Sn2In3Ca (space group Cmmm); r2SCAN meta-GGA; absorptive part of the interband relative permittivity at 3 eV: 6.7; absorptive part of the interband relative permittivity at 5 eV: 3.0
Ga4Zn4Ca3 (space group Immm); r2SCAN meta-GGA; absorptive part of the interband relative permittivity at 0.5 eV: 59; absorptive part of the interband relative permittivity at 0.75 eV: 33; absorptive part of the interband relative permittivity at 1 eV: 22; absorptive part of the interband relative permittivity at 1.25 eV: 20; absorptive part of the interband relative permittivity at 1.5 eV: 20; absorptive part of the interband relative permittivity at 2 eV: 16
Sn7CuZr10 (space group P-31m); r2SCAN meta-GGA; absorptive part of the interband relative permittivity at 0.5 eV: 59; absorptive part of the interband relative permittivity at 0.75 eV: 32; absorptive part of the interband relative permittivity at 1 eV: 26; absorptive part of the interband relative permittivity at 1.25 eV: 22; absorptive part of the interband relative permittivity at 1.5 eV: 19; absorptive part of the interband relative permittivity at 2 eV: 18
Al4Pt3MgCa2 (space group P-4m2); r2SCAN meta-GGA; absorptive part of the interband relative permittivity at 3 eV: 4.6; absorptive part of the interband relative permittivity at 5 eV: 5.6
Th4GeAsSe2 (space group P2/m); r²SCAN+rVV10; absorptive part of the interband relative permittivity at 0.5 eV: 43; absorptive part of the interband relative permittivity at 0.75 eV: 24; absorptive part of the interband relative permittivity at 1 eV: 10; absorptive part of the interband relative permittivity at 1.25 eV: 6.1; absorptive part of the interband relative permittivity at 1.5 eV: 5.2; absorptive part of the interband relative permittivity at 2 eV: 4.7
Rh5Mg2Si2As (space group P4/mbm); r2SCAN meta-GGA; absorptive part of the interband relative permittivity at 3 eV: 12; absorptive part of the interband relative permittivity at 5 eV: 8.1
ReCeH9 (space group P63/mmc); r2SCAN meta-GGA; absorptive part of the interband relative permittivity at 3 eV: 0.22; absorptive part of the interband relative permittivity at 5 eV: 4.4
NiTbSb2 (space group P4/nmm); r2SCAN meta-GGA; absorptive part of the interband relative permittivity at 0.5 eV: 97; absorptive part of the interband relative permittivity at 0.75 eV: 53; absorptive part of the interband relative permittivity at 1 eV: 30; absorptive part of the interband relative permittivity at 1.25 eV: 23; absorptive part of the interband relative permittivity at 1.5 eV: 14; absorptive part of the interband relative permittivity at 2 eV: 8.9
SnRhS4 (space group C2/m); r²SCAN+rVV10; absorptive part of the interband relative permittivity at 3 eV: 14; absorptive part of the interband relative permittivity at 5 eV: 7.3
Cu4La3Si4 (space group Immm); r2SCAN meta-GGA; absorptive part of the interband relative permittivity at 0.5 eV: 25; absorptive part of the interband relative permittivity at 0.75 eV: 13; absorptive part of the interband relative permittivity at 1 eV: 15; absorptive part of the interband relative permittivity at 1.25 eV: 23; absorptive part of the interband relative permittivity at 1.5 eV: 22; absorptive part of the interband relative permittivity at 2 eV: 19
ZnAgSr4 (space group P4/mmm); r2SCAN meta-GGA; absorptive part of the interband relative permittivity at 0.5 eV: 58; absorptive part of the interband relative permittivity at 0.75 eV: 21; absorptive part of the interband relative permittivity at 1 eV: 17; absorptive part of the interband relative permittivity at 1.25 eV: 17; absorptive part of the interband relative permittivity at 1.5 eV: 14; absorptive part of the interband relative permittivity at 2 eV: 6.4
AlRuMnW (space group F-43m); r2SCAN meta-GGA; absorptive part of the interband relative permittivity at 3 eV: 44; absorptive part of the interband relative permittivity at 5 eV: 10